rhombohedral rubidium chlorate (R3m) by DFT-r2SCAN -> bulk modulus 20 GPa
orthorhombic Au$_{3}$I$_{2}$Cl (Cmme) by rev-vdW-DF2 -> formation energy -0.08 eV per atom
Ba2MnTaO6 (I4/mmm) by DFT-PBE -> formation energy -2.68 eV per atom
triclinic LiCrVO$_{4}$F (P$\bar{1}$), element: Li by r2SCAN+U -> mean binding energy of the Li 4.71 eV per atom, mean voltage for removing all the Li 4.71 V, swelling with the Li, against the emptied crystal 0.7 %, energy above rivals with all the Li removed 87 meV per atom, mean voltage of taking out all its Li 4.71 V
hexagonal Sm$_{2}$Zn$_{6}$Ge$_{3}$ (P$\bar{6}$2m) by DFT-r2SCAN (remark: 4f moments left out) -> net magnetic moment 0.00 μB per atom
Rb2NaHoF6 (I4/m) by DFT-r2SCAN (remark: 4f moments left out) -> net magnetic moment 0.00 μB per atom
orthorhombic LiBaVS$_{4}$ (I222) by DFT-PBE -> density 2.95 g/cm³, cohesive energy 4.36 eV/atom
CsMn2F6 (Fd-3m) by DFT-PBE -> volume 17.1 Å³ per atom
triclinic AgHg$_{2}$GaF$_{6}$ (P$\bar{1}$) by DFT-r2SCAN -> volume 14.6 Å³ per atom
CsBrF (I4/mmm) by DFT-HSE06 -> calculated band gap 3.85 eV
tetragonal Rb$_{2}$NiBr$_{5}$ (P4/mmm) by r2SCAN+rVV10 -> formation energy -1.23 eV per atom
Fr2IBr5 (Fmmm) by r2SCAN+rVV10 -> net magnetic moment 0.00 μB per atom